First-principles data

a bilayer of MoSiGeN4 (N-Si-N-Mo-N-Ge-N from the bottom) on WSi2N4 sliding from AbBcBbA BcCaCcB to AbBcBbA CaAbAaC stacking (sites labeled bottom to top, uppercase for anions and lowercase for cations, strained to the same lattice parameter) was studied in optB86b-vdW (remark: not checked against measurements; this method probably binds layers somewhat too strongly), where its interlayer binding energy (in AbBcBbA BcCaCcB stacking) equals 27.13 meV/Å², its sliding barrier (out of AbBcBbA BcCaCcB stacking) equals 12.59 meV per unit cell, its sliding barrier per area (out of AbBcBbA BcCaCcB stacking) equals 1.694 meV/Å² and its sliding barrier (out of AbBcBbA CaAbAaC stacking) equals 12.49 meV per unit cell.